Crystal, Space group, Case, Theory, Remark, Result, lab value
Sc4Pb3Ge5, Cm, -, optPBE-vdW, -, V/N 21.9 Å3/atom, -
gamma-InSe, -, "point defect Fe_Se (site 1 of 2), 1 in 14", DD-PBE0, doubtful, computed widest band gap in the vicinity of the Fermi level 1.100 eV; computed E_LUMO − E_HOMO 1.100 eV, "undoped InSe (γ, R3m): band gap 1.25 eV (single crystal, 298 K, PL peak energy, exfoliated multilayer flake about 20 nm thick, photoluminescence)"
TeOSe, P2_1/m, "point defect v_O^{0}, 24-atom cell", RS-DDH, -, computed widest band gap in the vicinity of the Fermi level 1.371 eV; computed E_LUMO − E_HOMO 1.371 eV, -
HfTaS3Se, Pm, "2D sheet, 3 layers", rVV10, -, density of electronic states g(E) within roughly 0.2 eV on either side of the Fermi level 0.405 states/eV per atom, -